Calculated properties

formula & case & method & remark & result \\
\hline
homogeneous gas reaction SiH3N(CH3)2 + H → SiH3N(CH2)(CH3) + H2 (abstraction by H) & - & transition-state theory with Eckart tunneling on r2SCAN-D4//ωB97X-D3(BJ) & - & log10 k at 100 °C (high-pressure limit, k in cm³ molecule⁻¹ s⁻¹) -9.0; log10 k at 200 °C (high-pressure limit, k in cm³ molecule⁻¹ s⁻¹) -9.2; log10 k at 300 °C (high-pressure limit, k in cm³ molecule⁻¹ s⁻¹) -9.4; log10 k at 400 °C (high-pressure limit, k in cm³ molecule⁻¹ s⁻¹) -9.5 \\
a-GaZnO (Ga:Zn = 1:5) & Zn atom (with a share of the trapped electrons; neighbours O at 2.07, 2.17 and 2.21 Å; H at 1.74 Å; nearest metal Zn at 2.43 Å; 1.69 Å from the defect) at an O vacancy holding one H (charge -1; as H on metal; the missing O was bonded to 4 Zn; nearest metals Zn at 1.7 Å, Zn at 2.1 Å, Zn at 2.2 Å, Zn at 2.7 Å and Ga at 3.1 Å) & HSE06 on r2SCAN geometries & such values missed their lab check; a learned potential made the glass; it may ionize in a larger cell; metals trap two of the electrons, and in HSE06 such forms are almost never as stable as charge +1 & zinc-67 quadrupolar coupling C_Q -14.6 MHz; EFG tensor asymmetry 0.67 \\